Computed values

r²SCAN+rVV10 on r²SCAN geometries run on an extra Ti atom in amorphous HfSiO4, charge +1, Fermi level at mid-gap, mean over cells' lowest sites (remark: not checked against measurements; a learned potential made the glass; charge or spin leaves the guest in some cells) finished: formation energy in the Ti-rich limit (bulk Ti reference) = -0.61 eV, formation energy with μ_Ti set to the energy of an isolated Ti atom = -5.48 eV
r²SCAN+rVV10 on r²SCAN geometries run on added Ni atom in a-TiO₂, +2 charge state, Fermi level at the middle of the gap, averaged over supercells using the most stable site in each (remark: not checked against measurements; a learned potential made the glass) finished: formation energy in the Ni-rich limit (bulk Ni reference) = -1.80 eV, formation energy with μ_Ni set to the energy of an isolated Ni atom = -6.65 eV
ωB97M-V without VV10//ωB97X-D3(BJ) run on gaseous NbF5(NHMe2), name: (dimethylamine)pentafluoroniobium finished: dipole moment = 5.01 D
HSE06 on r²SCAN geometries run on a-InGaO (In:Ga = 1:2), O atom (bonded to 2 In and 1 Ga; 3.39 Å from the defect) at interstitial H (charge -1; as a hydroxyl; nearest metals Ga at 2.4 Å, Ga at 2.5 Å, Ga at 2.6 Å, Ga at 2.6 Å and In at 2.8 Å) (remark: such values missed their lab check; a learned potential made the glass; metals trap two of the electrons, and in HSE06 such forms are almost never as stable as charge +1; includes a lasting rearrangement of the glass) finished: electric quadrupole coupling constant C_Q of the O-17 nucleus = 3.50 MHz